With RPBE//rev-vdW-DF2, we obtain for CH adsorbed on PtSi(011) with Si termination (axes b < a < c) (1.58 nm² surface supercell) (remark: not checked against measurements; the surface itself rearranges; the thin slab's top layer has slid) an E_f per adsorbate at 10.8 nm⁻² (average, referenced to CH4(g) and H2(g)) of 2.43 eV.

With RPBE//rev-vdW-DF2, we obtain for NH* on Ru/Si-terminated RuSi(110) (CsCl-type) (0.97 nm² surface supercell) (remark: not checked against measurements; the surface itself rearranges) an E_f per adsorbate at 10.3 nm⁻² (average, referenced to NH3(g) and H2(g)) of 0.44 eV, an E_f per adsorbate at 12.3 nm⁻² (average, referenced to NH3(g) and H2(g)) of 0.57 eV, an E_f per adsorbate at 14.4 nm⁻² (average, referenced to NH3(g) and H2(g)) of 0.76 eV and an E_f per adsorbate at 16.5 nm⁻² (average, referenced to NH3(g) and H2(g)) of 0.92 eV.

With rev-vdW-DF2, we obtain for an adlayer of OH on Pt(111) (1.29 nm² cell) (remark: at best metastable in rev-vdW-DF2) an E_f per adsorbate at 7.0 nm⁻² (average, referenced to H2O(g) and H2(g)) of 0.45 eV and an E_f per adsorbate at 15.5 nm⁻² (average, referenced to H2O(g) and H2(g)) of 0.58 eV.

With r2SCAN+rVV10//rev-vdW-DF2, we obtain for N adatom overlayer on Si-terminated TiSi2(111) (C54 phase) (1.36 nm² surface supercell) (remark: not checked against measurements; the surface itself rearranges; lies above a mixture of thinner and denser layers in rev-vdW-DF2) an average formation energy per adsorbed species at 6.6 per square nanometre, relative to N2 in the gas phase of -1.30 eV, an average formation energy per adsorbed species at 8.8 per square nanometre, relative to N2 in the gas phase of -1.28 eV, an average formation energy per adsorbed species at 13.2 per square nanometre, relative to N2 in the gas phase of -1.30 eV and an average formation energy per adsorbed species at 15.4 per square nanometre, relative to N2 in the gas phase of -1.31 eV.

With RPBE//rev-vdW-DF2, we obtain for molybdenum adatoms on the (110) face of molybdenum (1.12 nm² surface supercell) (remark: not checked against measurements) an adlayer formation energy per adsorbate at 0.9/nm², with bulk Mo as the reference state of 0.99 eV and an adlayer formation energy per adsorbate at 14.3/nm², with bulk Mo as the reference state of -0.01 eV.

Calculations on an adlayer of CH3C on Sc/Si-terminated ScSi(010) (axes c < a < b) (1.16 nm² cell) with RPBE//rev-vdW-DF2 (remark: not checked against measurements) yield an E_f per adsorbate at 0.9 nm⁻² (average, referenced to CH4(g) and H2(g)) of 2.70 eV, an E_f per adsorbate at 1.7 nm⁻² (average, referenced to CH4(g) and H2(g)) of 2.63 eV, an E_f per adsorbate at 2.6 nm⁻² (average, referenced to CH4(g) and H2(g)) of 2.69 eV, an E_f per adsorbate at 3.4 nm⁻² (average, referenced to CH4(g) and H2(g)) of 2.68 eV, an E_f per adsorbate at 4.3 nm⁻² (average, referenced to CH4(g) and H2(g)) of 2.69 eV and an E_f per adsorbate at 5.2 nm⁻² (average, referenced to CH4(g) and H2(g)) of 2.72 eV.

With optB88-vdW//rev-vdW-DF2, we obtain for BH/Ru(10-11) (0.93 nm² surface supercell) an E_f per adsorbate at 1.1 nm⁻² (average, referenced to BH3(g) and H2(g)) of -2.25 eV, an E_f per adsorbate at 4.3 nm⁻² (average, referenced to BH3(g) and H2(g)) of -2.15 eV, an E_f per adsorbate at 7.6 nm⁻² (average, referenced to BH3(g) and H2(g)) of -2.04 eV, an E_f per adsorbate at 9.7 nm⁻² (average, referenced to BH3(g) and H2(g)) of -1.95 eV, an E_f per adsorbate at 11.9 nm⁻² (average, referenced to BH3(g) and H2(g)) of -1.90 eV and an E_f per adsorbate at 15.1 nm⁻² (average, referenced to BH3(g) and H2(g)) of -1.85 eV.

Calculations on atomic O adlayer on Al/Ni-terminated NiAl(110) (0.94 nm² surface supercell) with optB88-vdW//rev-vdW-DF2 (remark: not checked against measurements; lies above a mixture of thinner and denser layers in rev-vdW-DF2) yield an average formation energy per adsorbed species at 6.4 per square nanometre, relative to O2 in the gas phase of -3.64 eV.

With optB88-vdW//rev-vdW-DF2, we obtain for an adlayer of N(CH3)2 on Ni-terminated δ-Ni2Si(100) (axes b < a < c) (1.05 nm² cell) (remark: not checked against measurements; a forced packing, past saturation) an integral formation energy per adsorbate at 6.7 nm⁻² coverage, vs. CH4(g), NH3(g) and H2(g) of 2.05 eV.

Calculations on an adlayer of CH on Si-terminated TiSi(210) (axes b < c < a) (0.97 nm² cell) with RPBE//rev-vdW-DF2 (remark: not checked against measurements) yield an E_f per adsorbate at 1.0 nm⁻² (average, referenced to CH4(g) and H2(g)) of 1.60 eV, an E_f per adsorbate at 4.1 nm⁻² (average, referenced to CH4(g) and H2(g)) of 1.66 eV, an E_f per adsorbate at 6.2 nm⁻² (average, referenced to CH4(g) and H2(g)) of 1.78 eV, an E_f per adsorbate at 8.2 nm⁻² (average, referenced to CH4(g) and H2(g)) of 1.87 eV, an E_f per adsorbate at 10.3 nm⁻² (average, referenced to CH4(g) and H2(g)) of 1.97 eV and an E_f per adsorbate at 12.3 nm⁻² (average, referenced to CH4(g) and H2(g)) of 2.10 eV.

With r2SCAN+rVV10//rev-vdW-DF2, we obtain for an acac adlayer on Al/Sc-terminated Al3Sc(111) (1.16 nm² cell, acac: acetylacetonate) (remark: not checked against measurements; the surface itself rearranges; may be too high, as it was run without spin) an integral formation energy per adsorbate at 3.4 nm⁻² coverage, vs. CH4(g), H2O(g) and H2(g) of 3.97 eV.

Calculations on HfN(100) slab with Hf/N termination and a CHC adsorbate layer (1.03 nm² surface supercell) with optB88-vdW//rev-vdW-DF2 (remark: not checked against measurements; the surface itself rearranges; at best metastable in rev-vdW-DF2; the program warned about an electronic state) yield an E_f per adsorbate at 11.7 nm⁻² (average, referenced to CH4(g) and H2(g)) of 3.77 eV.